Computed values

When Tl2PdI2Cl4 (I4/mmm) is calculated with HSE06, the theoretical least direct gap is 1.29 eV. When Li2ZnO2 (Fdd2) is calculated with r²SCAN, the energy of formation is -1.8 eV per atom. When mercury phosphide (HgP2) (P6_3mc, No. 186) is calculated with optB86b-vdW, the energy of formation is 0.0 eV per atom. When CdInAlTe4 (Pc) is calculated with r²SCAN, the theoretical least direct gap is 1.85 eV. When potassium magnesium arsenide (KMgAs) (P6_3/mmc, No. 194) is calculated with GGA-PBE, the energy of formation is -0.6 eV per atom. We ran r²SCANh on Tl3Bi2O4Br3 (P4/mmm, No. 123) and found that its theoretical band gap is 2.5 eV. We ran GGA-PBE on samarium lutetium oxide (SmLuO3) (Cmcm, No. 63) and found that its energy of formation is -3.4 eV per atom. When Mn3V2O8 (Cmce) is calculated with PBEsol+DMFT at 600 K, the magnetic ions' share of the states at the poorer edge of that gap is 1 %. When GaBS3 (Cc, No. 9) is calculated with r²SCANh, the theoretical band gap is 3.0 eV. We ran r²SCAN on KCaOsO4 (P4/nmm) and found that its net moment is 0.0 μB per atom. When cesium palladium fluoride (CsPdF3) (R-3m, No. 166) (transition: Curie) is calculated with r²SCAN linear response, the mean-field Curie temperature by linear response is 766 K, the Curie-Weiss temperature by linear response is -402 K and the magnon bandwidth by linear response is 344 meV. When sodium nickel gallium fluoride (Na2NiGaF7) (Imma, No. 74) is calculated with r²SCAN+U, the largest atomic moment is 1.74 μB, the magnetisation is 0.00 T and the lead of parallel spins over the best other order is -6.3 meV per magnetic atom. We ran GGA-PBE on RbYTe2 (P63/mmc) and found that its volume is 38 Å³ per atom. We ran r²SCAN+U on AgCuNiF6 (R3) and found that its theoretical band gap is 0.1 eV. We ran DD-r²SCANH on ordered K1.5Na0.5O (P-4m2, No. 115) and found that its excess of the least direct gap over the band gap by DD-r2SCANH is 0.11 eV. When sodium manganese chloride (Na2Mn3Cl8) (R-3m, No. 166) is calculated with r²SCAN+U (remark: the magnetic order is undecided), the largest atomic moment is 4.51 μB, the magnetisation is 0.00 T and the lead of parallel spins over the best other order is 0.0 meV per magnetic atom.